Calculated properties

crystal & symmetry & case & method & remark & result \\
\hline
trigonal HfNb$_{7}$C$_{6}$Si$_{2}$ & P3m1 & - & HISS & - & DOS near E$_{F}$ (about ±0.4 eV) 0.310 states/eV per atom \\
triclinic Ta$_{2}$W$_{2}$Se$_{5}$Te$_{3}$ & P1 & - & v2-sregTM & - & DOS near E$_{F}$ (about ±0.4 eV) 0.478 states/eV per atom \\
orthorhombic Pt$_{8}$ZnCd$_{5}$Al$_{2}$ & Amm2 & - & LDA & - & DOS near E$_{F}$ (about ±0.4 eV) 0.256 states/eV per atom \\
cubic Fe$_{2}$Pt & Fd-3m & neutral iron-on-platinum antisite defect ($\mathrm{Fe_{Pt}}$), 24-atom cell & optB88-vdW & - & DOS near E$_{F}$ (about ±0.4 eV) 0.946 states/eV per atom; electron spin polarization in an energy window around E$_{F}$ -8.08 %; total spin moment m$_{s}$ of the cell 42.25 Bohr magnetons; maximum local spin moment 2.815 Bohr magnetons \\
delta-AuSn & P6$_{3}$/mmc & silicon at the tin position ($\mathrm{Si_{Sn}}$), 6.25% Si & optB88-vdW & - & DOS near E$_{F}$ (about ±0.4 eV) 0.335 states/eV per atom \\
CsFe2P2 & I4/mmm & - & AM05 & - & DOS near E$_{F}$ (about ±0.4 eV) 0.885 states/eV per atom \\
Mn3Fe2Pd2Ni3 & P4mm & - & BEEF-vdW & - & DOS near E$_{F}$ (about ±0.4 eV) 0.784 states/eV per atom; electron spin polarization in an energy window around E$_{F}$ -43.24 %; maximum local spin moment 3.567 Bohr magnetons \\
trigonal Y$_{3}$Au$_{2}$Ag$_{3}$ & P31m & - & r2SCAN & - & DOS near E$_{F}$ (about ±0.4 eV) 0.606 states/eV per atom \\
monoclinic In$_{7}$N$_{3}$P$_{3}$As & Cm & lead at the indium position ($\mathrm{Pb_{In}}$) (site 3 of 7), 1 in 14 & optB88-vdW & - & DOS near E$_{F}$ (about ±0.4 eV) 0.134 states/eV per atom \\
tetragonal HfNi$_{2}$Si$_{2}$ & I4/mmm & molybdenum at the nickel position ($\mathrm{Mo_{Ni}}$), 1 in 10 & LDA & - & DOS near E$_{F}$ (about ±0.4 eV) 0.553 states/eV per atom \\
cubic PbSO & P2$_{1}$3 & - & MS2 & doubtful: the average over energy may be far from the value at the Fermi level itself, and can even change the other way & DOS near E$_{F}$ (about ±0.4 eV) 0.616 states/eV per atom \\
orthorhombic AuCu$_{14}$Al & Amm2 & neutral copper monovacancy ($\mathrm{V_{Cu}}$) (site 2 of 7), 48-atom cell & r2SCAN & - & DOS near E$_{F}$ (about ±0.4 eV) 0.301 states/eV per atom \\